Computed values

Crystal & Space group & Case & Theory & Lattice constant a [Å] & Cell parameter along the c axis [Å] & Mean dopant-site bond length (CN = 4) [Å] & Lattice volume change on a per-atom basis [%] \\
\hline
tetragonal Ca2 Ir1 Pd3 Sn4 & P-4m2, #115 & Bi_Sn (site 1 of 3), 1 in 16 & r²SCAN & 4.426 & 11.29 & 2.818 & 1.091 \\